Computed values

UFeNiSi2 in P4/nmm, No. 129 by r²SCAN → energy relative to competing phases 5 meV atom⁻¹, density of states at the Fermi level 0.65 per eV per atom
Ag2HgP2 in Cmcm by r2SCAN+rVV10 → energy relative to competing phases 27 meV atom⁻¹
Co6Fe3Si3O16 in C2, No. 5 by r²SCAN → energy relative to competing phases 49 meV atom⁻¹
Ti3Pt3BeSb2 in P3m1, No. 156 by r²SCAN → energy relative to competing phases 82 meV atom⁻¹